First-principles data

compound; space group; case; theory; remark; result; observed
monoclinic Zr₅O₂N₅; C2/m, No. 12; -; r2SCAN with the coupling to phonons; -; γ (r2SCAN) 3.39 mJ/(mol K²); -
brownmillerite Ca₂Al₂O₅; -; -; HSE06 hybrid DFT; -; calculated bandgap energy 5.30 eV; -
Rb3MgH5; I4/mcm; -; r2SCAN+rVV10; -; formation enthalpy -0.32 eV atom⁻¹; -
GdAlO3 perovskite; Pnma; (100) surface; r2SCAN meta-GGA; -; specific surface energy 1.66 J/m²; -
orthorhombic NiGe; Pnma; -; r2SCAN+rVV10; -; "elastic shear modulus 73 GPa; Young modulus 190 GPa"; -
trigonal Ti₃CrAl₂; P3̄m1, No. 164; NM calculation; r2SCAN meta-GGA; -; volume per atom 15.2 Å³ per atom; -
trigonal ordered Mg₀.₂Zn₀.₈Te; P3m1, No. 156; -; HSEsol; -; calculated bandgap energy 2.20 eV; -
hexagonal NaLi₂Pb₃; P6/mmm, No. 191; -; r2SCAN, with independent particles; -; "k_film(248 nm) 2.11; Re(ñ) of the film at 248 nm 1.04"; -
monoclinic CuNbTe₂; P2₁/m, No. 11; -; r2SCAN meta-GGA; -; degree of current spin polarization (negative when minority-spin dominated) 0.00 %; -
LuCuO2; R-3m; -; r2SCAN+U; -; "elastic shear modulus 39 GPa; Young modulus 108 GPa"; -
rhombohedral CaCoF₆; R3̄, No. 148; -; r2SCAN+U+rVV10; -; bulk modulus B 33 GPa; -
cubic Ta₂Co₆C; Fm3̄m, No. 225; -; r2SCAN meta-GGA; -; "maximum local magnetic moment 0.51 Bohr magnetons; saturation magnetisation μ_0M_s 0.00 T; absolute DOS spin polarization at E_F 0.00 %; magnetic energy difference ΔE = E_other − E_FM (lowest-energy other order) -4 meV per magnetic atom"; -
triclinic CsTe₄Se₂; P1, No. 1; -; phonons at Γ and the response to a field (r2SCAN+rVV10); -; "static relative permittivity supplied to AMSET 19.7; effective polar-optical-phonon (POP) energy 10 meV"; -
(112̄0) rhombohedral Mg₃In₂Se₆ surface; R3, No. 146; -; r2SCAN+rVV10; -; specific surface energy 0.54 J/m²; -
W3B2; P4/mbm; (211) surface; r2SCAN meta-GGA; -; specific surface energy 2.86 J/m²; -
orthorhombic Sr₃Ga₂N₄; Pnna, No. 52; carriers: electrons; HSE06 with spin-orbit coupling where it matters, at 300 K; -; conduction-band DOS effective mass from HSE06 0.27 m₀; -
ScTaC; P-3m1; -; GGA-PBEsol; -; "density ρ 8.74 g/cm^3; energy relative to the most stable decomposition products 30 meV/atom; density of states at the Fermi energy 0.68 per eV per atom"; -
layered LiNbO₂; -; -; r2SCANh; -; calculated bandgap energy 2.40 eV; -
triclinic ordered Hf₀.₇₅Zr₀.₂₅O₂; P1, No. 1; -; r2SCAN meta-GGA; -; bulk modulus B 202 GPa; -
orthorhombic BaSCl; Immm, No. 71; -; r2SCAN+rVV10; -; bulk modulus B 31 GPa; -
orthorhombic ordered Mg₂.₅Zn₀.₅N₂; Pmmn, No. 59; -; HSE06 hybrid DFT; -; calculated min. direct gap 2.13 eV; -
Zr6CoAl2; P-62m; -; r2SCAN meta-GGA; -; "density ρ 6.04 g/cm^3; energy relative to the most stable decomposition products 10 meV/atom; cohesion energy 5.44 eV atom⁻¹; density of states at the Fermi energy 0.99 per eV per atom"; density 6.08 g/cm³ (β1-K2UF6 type, X-ray density, X-ray powder diffraction)
alpha-SmB₃O₆; -; -; r2SCAN meta-GGA; 4f moments left out; net magnetic moment μ 0.00 μ_B/atom; -
(201) orthorhombic PdCu₅Ga₂ surface; Pbam, No. 55; -; r2SCAN meta-GGA; -; specific surface energy 1.26 J/m²; -